When the point defect Rb_Cs in trigonal Al2Cs2O7Sb2 [P-3m1] (1 in 6) is calculated with SevenNet-l3i5 (machine-learned potential), the energy of substitution is -0.01 eV.

When monoclinic Cd3O2S [Cc] is calculated with HSE, the a-axis lattice constant is 6.499 Å, the lattice constant b is 11.37 Å and the unit-cell edge length c is 6.459 Å.

We ran GGA-PBEsol on the point defect Al_Sn^× in rhombohedral aluminum tin sulfide AlSnS2 [R-3m] (28-atom cell) and found that its near-Fermi-level density of states (DOS, window half-width ≈ 0.4 eV) is 0.175 states/eV per atom.

We ran PET-OMAD-S (machine-learned potential) on monoclinic ordered Hg0.2Zn0.1Cd0.7S0.4Se0.6 [Cm] and found that its polycrystalline shear modulus in the Voigt-Reuss-Hill approximation is 16.07 GPa, its VRH Young's modulus is 43.92 GPa, its maximum zone-centre phonon frequency ω_max of the modelled cell is 297.2 cm^-1, its enthalpy of mixing ΔH_mix from the R3m end members HgZn4S2Se3 and HgCd4S2Se3 is 1.809 meV per atom, its Hill-averaged Poisson ratio is 0.367 and its longitudinal sound speed in the polycrystalline material is 3.606 km s⁻¹.

When orthorhombic V2FeGa intermetallic [Ama2] is calculated with r²SCAN, the volume is 12.3 Å^3/atom.

When tetragonal CaAu5Ga intermetallic [I-4m2] is calculated with LDA, the near-Fermi-level density of states (DOS, window half-width ≈ 0.4 eV) is 0.357 states/eV per atom.

When the point defect La_Ca in orthorhombic calcium nickel indium antimonide Ca2Ni4InSb3 [C222] (1 in 6) is calculated with r2SCAN-L (remark: doubtful: it includes the strain energy of another functional's geometry), the energy of substitution is -0.92 eV.

We ran MS-B86bl on Sc3CoCu2 [P4/mmm] (remark: doubtful: it includes the strain energy of another functional's geometry) and found that its enthalpy of formation is -0.32 eV per atom.

We ran r²SCAN on the (11-20) surface of In5P4As [R-3m] (3.9 Å film) and found that its near-Fermi-level density of states (DOS, window half-width ≈ 0.2 eV) is 0.186 states/eV per atom.

We ran r²SCAN on Ta4B3Sn [P63/mmc] and found that its a-axis lattice constant is 3.271 Å and its unit-cell edge length c is 24.33 Å.

When the (110) facet of monoclinic hafnium niobium titanium carbide Hf2Nb3TiC6 [C2/m] (9.0 Å film) is calculated with r²SCAN, the average nearest-neighbor distance ⟨dNN⟩ is 2.108 Å, the distance between the top and bottom atomic planes of the slab is 8.055 Å and the minimum atomic pair distance r_min is 1.965 Å.

When Ti substituting for Ga (site 1 of 2) in hexagonal Ga2S3 [P61] (1 in 12) is calculated with HSE, the energy of substitution is -1.36 eV.

When Ga5Al2N5AsP [Cm] is calculated with vdW-DF (remark: doubtful: it includes the strain energy of another functional's geometry), the enthalpy of mixing ΔH_mix from the Cm end members Ga5Al2N5P2 and Ga5Al2N5As2 is 3.581 meV per atom.

When a freestanding sheet of monoclinic In2Po5 [C2/m] (2 layers) is calculated with r2SCAN+D4, the EA is 3.89 eV.

When the point defect Zr_Ti in rhombohedral TiNiAl5 intermetallic [R3m] (1 in 4) is calculated with r2SCAN+SOC, the energy of substitution is 0.35 eV.

We ran GGA-PBEsol on orthorhombic Zr4Cr2Ti5Mn intermetallic [Amm2] and found that its ρ is 6.282 g/cm^3, its average nearest-neighbor distance ⟨dNN⟩ is 2.557 Å, its a-axis lattice constant is 7.645 Å, its lattice constant b is 5.603 Å, its unit-cell edge length c is 9.418 Å and its average distance from Mn to its 12 nearest neighbors is 2.804 Å.

When the (11-20) facet of rhombohedral titanium indium nitride Ti2InN [R3m] (6.1 Å film) is calculated with HSE (remark: doubtful: it includes the strain energy of another functional's geometry), the surface formation energy is 1.82 J/m2.

We ran r²SCAN on the point defect Se_Po in tetragonal Cd2PoS [I-42d] (1 in 8) and found that its energy of substitution is -0.75 eV.

We ran r²SCAN on the point defect V_Y^× (next to 2 Sn and 4 Te) in tetragonal yttrium tin telluride Y5SnTe4 [I4/m] (30-atom cell) and found that its near-Fermi-level density of states (DOS, window half-width ≈ 0.4 eV) is 0.384 states/eV per atom.

When Al substituting for B in Pt3B [P6322] (1 in 6) is calculated with MVS, the near-Fermi-level density of states (DOS, window half-width ≈ 0.4 eV) is 0.412 states/eV per atom.

We ran HSE on the (11-20) facet of rhombohedral lead cadmium tin selenide Pb2CdSnSe4 [R3m] (6.3 Å film) and found that its calculated lowest direct band-gap energy E_dir is 0.754 eV.

When orthorhombic gallium aluminum sulfide GaAlS3 [Cmc2_1] is calculated with r2SCAN+D3(BJ), the calculated lowest direct band-gap energy E_dir is 3.050 eV.

We ran HSE on the point defect Ge_C (next to 3 Si and 1 Ti) in trigonal C4NbSiTi2 [P3m1] (1 in 16) and found that its near-Fermi-level density of states (DOS, window half-width ≈ 0.4 eV) is 0.274 states/eV per atom.

When the (100) facet of tetragonal strontium manganese germanide SrMnGe [P4/nmm] (9.9 Å film) is calculated with HSE (remark: doubtful: it includes the strain energy of another functional's geometry), the surface formation energy is 1.10 J/m2.

When the (001) facet of monoclinic Pt2AuAg8 intermetallic [C2/m] (18.3 Å film) is calculated with rMS-RPBEl, the near-Fermi-level density of states (DOS, window half-width ≈ 0.2 eV) is 0.327 states/eV per atom.

When the (001) facet of tetragonal rubidium strontium tin telluride Rb2SrSnTe4 [I-42m] (11.9 Å film) is calculated with HSE, the EA is 3.86 eV.

When the point defect N_i^× in monoclinic yttrium scandium hafnium phosphide YScHf2P4 [P2/m] (32-atom cell) is calculated with r²SCAN, the near-Fermi-level density of states (DOS, window half-width ≈ 0.4 eV) is 0.297 states/eV per atom.

When the point defect Ge_As (site 1 of 2) in monoclinic ordered GaP0.25As0.5Sb0.25 [Pm] (1 in 8) is calculated with r2SCAN+SOC (remark: doubtful: it includes the strain energy of another functional's geometry), the energy of substitution is 1.10 eV.

When the (10-11) facet of rhombohedral CaHfO3 (calcium hafnium oxide) [R-3] (9.1 Å film) is calculated with HSEsol, the EA is 1.25 eV.

When the (010) facet of monoclinic Sc2Te3 (scandium sesquitelluride) [P2_1/m] (6.1 Å film) is calculated with MS1, the EA is 4.25 eV.

We ran HSE06+D3(BJ) on the point defect V_Zr^× (site 2 of 2) in trigonal ordered Hf0.6Zr0.4Se1.2Te0.8 [P3m1] (45-atom cell) and found that its near-Fermi-level density of states (DOS, window half-width ≈ 0.4 eV) is 0.099 states/eV per atom.

When the (010) facet of orthorhombic CoPt3Ni3 intermetallic [Imm2] (7.2 Å film) is calculated with r²SCAN, the near-Fermi-level density of states (DOS, window half-width ≈ 0.2 eV) is 0.929 states/eV per atom, the spin polarization around the Fermi energy is -63.10 % and the maximum local spin moment is 2.183 μB.